Computed values

Within r2SCAN meta-GGA, orthorhombic ZnCu4O3 (Pmmm) is found to have a magnetic moment per atom of 0.00 Bohr magnetons per atom. Within r2SCAN+rVV10, monoclinic ZrSc2Y2P3 (C2/m) (remark: the magnetic order is undecided) is found to have a maximum magnetic moment on an individual atom of 0.40 μB, a net magnetization of 0.00 T, an abs(P(E_F)) of 0.00 % and a ferromagnetic stabilization energy relative to the lowest competing magnetic order of -0.6 meV per magnetic atom. tetragonal CoNiCa2N2 (P4_2/mnm) was studied in r2SCAN meta-GGA, where its V/N equals 14.7 Å³/atom. orthorhombic AuAgCa2As2 (Pmmn) was studied in r2SCAN meta-GGA, where its computed electronic band gap equals 0.00 eV. The (11-20) surface of BaLaNbVO6 (R-3) was studied in r2SCAN meta-GGA, where its ionization potential equals 3.35 eV. tetragonal MoCuCsS4 (I-4) was studied in r2SCAN meta-GGA, where its incompressibility equals 18 GPa. Within HSE06 hybrid DFT, tetragonal Be2BaP2 (I4/mmm) is found to have a computed smallest direct band-gap energy E_g,dir of 0.93 eV. orthorhombic Sc2Si (Pnma) was studied in r2SCAN meta-GGA, where its maximum magnetic moment on an individual atom equals 0.49 μB, its net magnetization equals 0.35 T, its abs(P(E_F)) equals 13 % and its ferromagnetic stabilization energy relative to the lowest competing magnetic order equals 27 meV per magnetic atom. monoclinic HfCaGe2 (P2_1/m) was studied in r2SCAN meta-GGA, where its V/N equals 20.7 Å³/atom. Within r2SCAN+U, tetragonal MnCuLiGeO4 (I-4) is found to have a density of 4.64 g/cm^3 and an energy relative to competing phases of 66 meV/atom. Within r2SCAN meta-GGA, trigonal WZnN2 (P3m1) is found to have a formation energy from the elements of -0.41 eV per atom. The (10-10) face of trigonal Nb7S8 (P3m1) was studied in r2SCAN meta-GGA, where its γ_surf equals 1.10 J/m^2.